Crystal, Symmetry, System, Theory, Volume [Å3/atom]
MgB2H8, #164, -, LDA, 8
In3PAs2, #119, biaxially strained by +3% in the (001) plane, GFN1-xTB (tight binding), 28